Simulation summary

r²SCAN+SOC gives tetragonal intermetallic Sr2AgSn5 (No. 107) a density of states within about 0.4 eV of the Fermi level of 0.377 states/eV per atom. rVV10 gives monoclinic ordered ZrTe0.25S1.75 (No. 8) (remark: doubtful) a density of states within about 0.4 eV of the Fermi level of 0.216 states/eV per atom. HSE06 hybrid DFT gives nickel-site gold in L12 Ni3Ge (No. 221) (Au doping level: 8.33%) a density of states within about 0.4 eV of the Fermi level of 0.244 states/eV per atom. HSE06 hybrid DFT gives CdTiAlGa (Pmm2) a density of states within about 0.4 eV of the Fermi level of 0.269 states/eV per atom. N12 gives trigonal Fe6BSi2 (No. 157) a density of states within about 0.4 eV of the Fermi level of 0.786 states/eV per atom, a spin polarisation near the Fermi level of -41.73 % and a largest spin moment on one atom of 2.082 μB. r2SCAN meta-GGA predicts that a neutral sulfur-site vacancy (4-fold site) in cubic bismuth sulfide Bi5S8 (No. 216) (supercell of 26 atoms) has a density of states within about 0.4 eV of the Fermi level of 0.006 states/eV per atom. AM05 gives tetragonal chromium titanium zirconium nitride CrTi2ZrN4 (No. 139) a density of states within about 0.4 eV of the Fermi level of 0.488 states/eV per atom, a spin polarisation near the Fermi level of 15.10 % and a largest spin moment on one atom of 2.457 μB. GGA-PBEsol gives a neutral lead-site vacancy in orthorhombic strontium lead germanide Sr2PbGe2 (No. 65) (supercell of 30 atoms) a density of states within about 0.4 eV of the Fermi level of 0.441 states/eV per atom.